Simulation summary

[DFT (r2SCAN)] Ca2Mn3CuGe4 (space group P-4m2, No. 115): average net Bader charge per Ca atom = 1.41 e, average net Bader charge per Mn atom = 0.49 e, average net Bader charge per Cu atom = -0.19 e, average net Bader charge per Ge atom = -1.02 e
[DFT (r2SCAN)] MnCu2Au6 (space group C2/m): average net Bader charge per Mn atom = 1.04 e, average net Bader charge per Cu atom = 0.34 e, average net Bader charge per Au atom = -0.29 e